DFT results

At the DFT (r2SCAN) level, Hf₂Sn in C2/m, monoclinic shows a magnetic moment of 0.00 μB/atom. At the DFT (r2SCAN) level, Al3BC3 in Imm2 shows a magnetic moment of 0.00 μB/atom. According to hybrid DFT (HSE06), CaLa₅Si₁₂ON₂₁ in P1, triclinic has a magnetic moment of 0.00 μB/atom. According to r2SCAN+rVV10, PbSnTa₂S₄ in R3m, rhombohedral has a magnetic moment of 0.00 μB/atom. According to r2SCAN+U, CoO(OH) in Pnma, orthorhombic has a magnetic moment of 0.00 μB/atom. According to r2SCAN+rVV10, Cs₂Cu₂SnSe₂S₂ in C2/m, monoclinic has a magnetic moment of 0.00 μB/atom. According to r2SCAN+rVV10, Pt₄CuAg₃ in P2/m, monoclinic has a magnetic moment of 0.00 μB/atom. At the DFT (r2SCAN) level, Bi4Ti3O12 in Cc shows a magnetic moment of 0.00 μB/atom. According to DFT (r2SCAN), CoGa₂ in P4/mmm, tetragonal has a magnetic moment of 0.02 μB/atom. According to HSEsol, CdAl2P4H4 in I-4 has a magnetic moment of 0.00 μB/atom. At the DFT (PBEsol) level, Sc₄Mo₁₂N₂₁ in Cm, monoclinic shows a magnetic moment of 0.00 μB/atom. At the DFT (r2SCAN) level, Nb₃As₂S₂ in P6₃/mmc, hexagonal shows a magnetic moment of 0.00 μB/atom. According to DFT (r2SCAN), NaLi₂Sc₆W₉Mo₄ in P4/mmm, tetragonal (remark: the magnetic order is undecided) has a magnetic moment of 0.13 μB/atom. According to r2SCAN+rVV10, Ti₁₃Se₁₀S₁₆ in P3̄m1, trigonal has a magnetic moment of 0.00 μB/atom. At the r2SCAN+rVV10 level, Cd₂In₂Se₅ in C2, monoclinic shows a magnetic moment of 0.00 μB/atom. At the DFT (r2SCAN) level, Ti₂Ga₅Ge in P4/nmm, tetragonal shows a magnetic moment of 0.00 μB/atom. According to r2SCAN+rVV10, YAs in P6₃/mmc, hexagonal has a magnetic moment of 0.00 μB/atom. At the hybrid DFT (HSE06) level, SrAcAlTiO6 in R3m shows a magnetic moment of 0.00 μB/atom. According to DFT (r2SCAN), HfTi₃C₂S₃ in R3m, rhombohedral (remark: the magnetic order is undecided) has a magnetic moment of 0.04 μB/atom. According to DFT (r2SCAN), AgUO₂(BO₃) in Pbcm, orthorhombic has a magnetic moment of 0.00 μB/atom. At the hybrid DFT (HSE06) level, LiSr₄AgAs₂Se₂ in Pmmn, orthorhombic shows a magnetic moment of 0.00 μB/atom. According to r2SCAN+rVV10, HgZn₃S₄ in P4̄3m, cubic has a magnetic moment of 0.00 μB/atom. According to DFT (r2SCAN), CuZn₃₂Se₃₂ in R3m, rhombohedral has a magnetic moment of 0.00 μB/atom. At the DFT (r2SCAN) level, Ta₂WB₂C₂ in P6̄m2, hexagonal shows a magnetic moment of 0.00 μB/atom.